At the HSE06 level, Ag1 Ga3 Pd1 Rh1 Y3 (P-6, no. 174) (+1.5% uniaxial strain along [11-20], other dimensions held) shows a computed bandgap energy of 0.0 eV.

According to mTASK, CaO (Pm-3m) has an average electron effective mass of 0.59 m0. Experimentally, CaO (phase not stated) has an electron mass of 0.68 m_e (700 to 800 K, polaron, Hall mobility).